rVV10 gives a free-standing 2D crystal of HfTeSe4 (P2/m) (2 ML) (remark: doubtful) a reciprocal of the direction-averaged inverse hole effective mass of 0.384 mₑ.

r2SCAN meta-GGA predicts that SiC3O8 (C2) (remark: doubtful) has a reciprocal of the direction-averaged inverse hole effective mass of 2.805 mₑ.

r2SCAN+D3(BJ) predicts that a free-standing 2D crystal of Sn2S3Se (P-1) (1-layer) (remark: doubtful) has a reciprocal of the direction-averaged inverse hole effective mass of 0.482 mₑ.

r2SCAN meta-GGA gives Mg2Pb2SnS5 (R3m) a reciprocal of the direction-averaged inverse hole effective mass of 0.314 mₑ.

GGA-PBEsol gives MgCN2 (magnesium cyanamide) (R-3m) a reciprocal of the direction-averaged inverse hole effective mass of 1.176 mₑ.

r2SCAN meta-GGA gives ScGeTaO6 (P42nm) a reciprocal of the direction-averaged inverse hole effective mass of 1.916 mₑ.

r2SCAN meta-GGA predicts that NaAgZn2In2S6 (Pm) has a reciprocal of the direction-averaged inverse hole effective mass of 0.696 mₑ.

r2SCAN meta-GGA predicts that NaAcPb2Se4 (I-4m2) has a reciprocal of the direction-averaged inverse hole effective mass of 0.323 mₑ.

r2SCAN meta-GGA predicts that CaYAgS3 (P21/m) has a reciprocal of the direction-averaged inverse hole effective mass of 0.579 mₑ.

BEEF-vdW predicts that LaBiO3 (Pnma) has a reciprocal of the direction-averaged inverse hole effective mass of 1.287 mₑ.

DFT-LDA predicts that Sr2Ag4Te3S (Amm2) has a reciprocal of the direction-averaged inverse hole effective mass of 0.501 mₑ.

GGA-PBEsol predicts that InCrO3 (R-3) has a reciprocal of the direction-averaged inverse hole effective mass of 2.528 mₑ, a Hill-averaged shear modulus G_H of 77.09 GPa, a VRH Young's modulus of 204.1 GPa, an elastic stiffness coefficient c11 of 316.8 GPa, an elastic stiffness coefficient c12 of 162.0 GPa and an elastic stiffness coefficient c13 of 135.4 GPa.

r2SCAN meta-GGA gives FrTlCl3 (Fm-3m) a reciprocal of the direction-averaged inverse hole effective mass of 0.620 mₑ.

r2SCAN meta-GGA predicts that Li2Cd2In2Te5Se (P1) has a reciprocal of the direction-averaged inverse hole effective mass of 0.354 mₑ, a Hill-averaged shear modulus G_H of 12.90 GPa, a VRH Young's modulus of 33.86 GPa, an E_mix (ref. LiCdInSe3 and LiCdInTe3, both Cm) of -3.058 meV/atom, an isotropic Poisson ratio (VRH) of 0.313 and a longitudinal sound velocity v_l (polycrystalline) of 3.070 km s⁻¹.

GGA-PBEsol gives Sr4SiGe3F4 (Pm) a reciprocal of the direction-averaged inverse hole effective mass of 1.014 mₑ and an E_mix (ref. SrGeF and SrSiF, both R-3m) of 2.684 meV/atom.

r2SCAN meta-GGA predicts that orthorhombic perovskite calcium zirconate has a reciprocal of the direction-averaged inverse hole effective mass of 0.900 mₑ and an optical transition energy (median) of 8.759 eV.